{"formula": "AgTaW3", "sg": "Cm, #8", "case": "-1% uniaxial strain along [001]", "xc": "r²SCAN", "calculated electronic band gap [eV]": 0.00}
{"formula": "CHf6N5", "sg": "P-3m1, #164", "xc": "LAK", "electronic density of states near the Fermi level (within about 0.4 eV) [states/eV per atom]": 0.265}
{"formula": "K2Na2OI2", "sg": "I4/mmm", "case": "+2.4% biaxial strain in the (001) plane", "xc": "PBEsol", "cell volume per atom [Å³ per atom]": 31.2}
{"formula": "O5Y2Zr", "sg": "Pnma, #62", "xc": "MACE-MPA-0 (machine-learned potential)", "enthalpy of formation [eV per atom]": -3.60}
{"formula": "PtS4Sn", "sg": "C2/m, #12", "xc": "optB88-vdW", "lowest zone-center optical phonon frequency (negative if imaginary) [1/cm]": 96.68}
{"formula": "AlAs2Ga2P", "sg": "P3m1, #156", "case": "-1.2% uniaxial strain along [0001]", "xc": "PW91", "calculated direct band gap [eV]": 0.797}
{"formula": "CHf2N2Nb", "sg": "Imm2, #44", "xc": "WC", "electronic density of states near the Fermi level (within about 0.2 eV) [states/eV per atom]": 0.300}
{"formula": "Si7Sn", "sg": "P-43m, #215", "case": "+1.5% uniaxial strain along [110]", "xc": "PBEsol", "lowest zone-center optical phonon frequency (negative if imaginary) [1/cm]": 90.68}